r²SCAN gives Ag1 Ga4 (Ccce) a volume of 18.5 Å³ per atom. r²SCAN gives the (11-20) face of Ir1 Ru1 (R-3m) (6.7 Å thick film) a mean distance to the nearest neighbour of 2.579 Å, a distance between the film's outermost nuclei of 5.129 Å and a shortest distance between two atoms of 2.563 Å. GGA-PBE gives the (11-20) surface of NiCuAl (P3m1) (5.3 Å film) (remark: doubtful: it includes the strain energy of another functional's geometry) a surface energy of 1.44 J/m². HSE06@PBE predicts that a slab cut parallel to the (100) plane of Pd1 Pt1 S2 (~9 Å thick ({101} of the parent tetragonal lattice), outermost S replaced by Se) has an electron affinity of 5.18 eV. r²SCAN gives C3 Ti2 V1 (Immm) a density of states within about 0.2 eV of the Fermi level of 0.311 states/eV per atom. PBEsol+D3 predicts that a free-standing 2D crystal of In1 S1 (C2/m) (1 monolayer) has an electron affinity of 3.63 eV. HSE gives GeSi15 (P3m1) a calculated widest gap near the Fermi level of 0.944 eV and a calculated gap between filled and empty levels of 0.944 eV. MACE-MPA-0 (machine-learned potential) gives ordered Sr₀.₅Ca₀.₅Cd (Fm-3m) an energy of formation of -0.34 eV per atom.